Calculations on Bi3 Mn4 Sb1 in P6̄m2 with DFT (r2SCAN) yield a magnetic anisotropy field μ₀H_K calculated self-consistently with r²SCAN of 6.2 T, a κ (magnetic hardness, r2SCAN, self-consistent) of 1.80, an upper bound on (BH)_max from self-consistent r2SCAN of 184 kJ/m³ and a magnetisation μ_0M computed with the r²SCAN functional of 0.96 T. Calculations on Ta2MnCo3Ir2 in Fmmm with DFT (r2SCAN) yield a magnetic anisotropy field μ₀H_K calculated self-consistently with r²SCAN of 11.4 T, a κ (magnetic hardness, r2SCAN, self-consistent) of 3.13, an upper bound on (BH)_max from self-consistent r2SCAN of 68 kJ/m³ and a magnetisation μ_0M computed with the r²SCAN functional of 0.58 T. Calculations on Mn1 Si1 Ta1 in Pnma with DFT (r2SCAN) yield a magnetic anisotropy field μ₀H_K calculated self-consistently with r²SCAN of 1.9 T, a κ (magnetic hardness, r2SCAN, self-consistent) of 1.29, an upper bound on (BH)_max from self-consistent r2SCAN of 67 kJ/m³ and a magnetisation μ_0M computed with the r²SCAN functional of 0.58 T. With DFT (r2SCAN), we obtain for Co1 Fe3 Ta2 in P6₃/mmc a magnetic anisotropy field μ₀H_K calculated self-consistently with r²SCAN of 16.2 T, a κ (magnetic hardness, r2SCAN, self-consistent) of 2.61, an upper bound on (BH)_max from self-consistent r2SCAN of 283 kJ/m³ and a magnetisation μ_0M computed with the r²SCAN functional of 1.19 T.